{"formula": "CdSe/InPSb (31.25% Sb) interface (substrate: InAs0.9375Sb0.0625(110))", "xc": "HSE06+SOC", "hole barrier from the first layer into the second [eV]": -0.957, "computed first layer's gap [eV]": 1.388}
{"formula": "AlGaN (18.75% Al)/AlGaN (37.5% Al) interface (substrate: Al0.25Ga0.75N(0001))", "xc": "HSE06+SOC", "remark": "this method failed a lab check: barrier for holes", "hole barrier from the first layer into the second [eV]": 0.148}
{"formula": "SrSn0.25Ti0.75O3/AgNb0.25Sb0.75O3 interface (substrate: AgTaO3(001))", "xc": "a dielectric-dependent hybrid+SOC", "hole barrier from the first layer into the second [eV]": -0.480, "computed first layer's gap [eV]": 3.770, "computed second layer's gap [eV]": 2.214}
{"formula": "PbZr0.5Hf0.5O3/LaLuO3 on PbZr0.5Hf0.5O3(001)", "xc": "a dielectric-dependent hybrid+SOC", "hole barrier from the first layer into the second [eV]": 0.342, "computed first layer's gap [eV]": 3.490, "computed second layer's gap [eV]": 6.608}
{"formula": "AlGaN (75% Al)/In0.0625Al0.1875Ga0.75N interface (substrate: GaN(0001))", "xc": "HSE06+SOC", "remark": "this method failed a lab check: barrier for holes", "hole barrier from the first layer into the second [eV]": -0.352}
{"formula": "Mg0.1875Zn0.8125O/ZnO on GaN(0001)", "xc": "HSE06+SOC", "remark": "this method failed a lab check: barrier for holes", "hole barrier from the first layer into the second [eV]": -0.139}
{"formula": "β-Al1.5Ga0.5O3/β-Al0.75Ga1.25O3 on β-Al0.75Ga1.25O3(−201)", "xc": "a dielectric-dependent hybrid+SOC", "remark": "this method failed a lab check: barrier for holes", "hole barrier from the first layer into the second [eV]": -0.261}
{"formula": "Y0.5Bi0.5GaO3/KNb0.75Sb0.25O3 on PbTiO3(001)", "xc": "a dielectric-dependent hybrid+SOC", "hole barrier from the first layer into the second [eV]": 1.047, "computed first layer's gap [eV]": 4.229, "computed second layer's gap [eV]": 3.302}
{"formula": "PbTiO3/KTa0.5Nb0.5O3 interface (substrate: PbTiO3(001))", "xc": "a dielectric-dependent hybrid+SOC", "hole barrier from the first layer into the second [eV]": 1.132, "computed first layer's gap [eV]": 2.467, "computed second layer's gap [eV]": 3.350}
{"formula": "GaN/AlGaN (37.5% Al) interface (substrate: AlN(0001))", "xc": "HSE06+SOC", "remark": "this method failed a lab check: barrier for holes", "hole barrier from the first layer into the second [eV]": 0.356}
{"formula": "LaScO3/Ba0.5Sr0.5HfO3 on LaInO3(001)", "xc": "a dielectric-dependent hybrid+SOC", "hole barrier from the first layer into the second [eV]": 0.441, "computed first layer's gap [eV]": 6.049, "computed second layer's gap [eV]": 6.001}
{"formula": "KNbO3/K0.5Ag0.5TaO3 on K0.5Ag0.5TaO3(001)", "xc": "a dielectric-dependent hybrid+SOC", "hole barrier from the first layer into the second [eV]": -0.107, "computed first layer's gap [eV]": 2.933, "computed second layer's gap [eV]": 3.584}
{"formula": "PbSn0.5Ti0.5O3/KTaO3 on KTaO3(001)", "xc": "a dielectric-dependent hybrid+SOC", "hole barrier from the first layer into the second [eV]": 0.827, "computed first layer's gap [eV]": 3.253, "computed second layer's gap [eV]": 3.775}
{"formula": "K0.5Ag0.5NbO3/LaGa0.25Sc0.75O3 interface (substrate: K0.5Ag0.5NbO3(001))", "xc": "a dielectric-dependent hybrid+SOC", "hole barrier from the first layer into the second [eV]": 0.418, "computed first layer's gap [eV]": 2.731, "computed second layer's gap [eV]": 6.409}
{"formula": "BaHf0.25Ti0.75O3/BaSnO3 interface (substrate: BaSnO3(001))", "xc": "a dielectric-dependent hybrid+SOC", "hole barrier from the first layer into the second [eV]": 0.665, "computed first layer's gap [eV]": 3.290, "computed second layer's gap [eV]": 3.031}
{"formula": "GaN/In0.0625Al0.1875Ga0.75N on GaN(0001)", "xc": "HSE06+SOC", "remark": "this method failed a lab check: barrier for holes", "hole barrier from the first layer into the second [eV]": 0.043}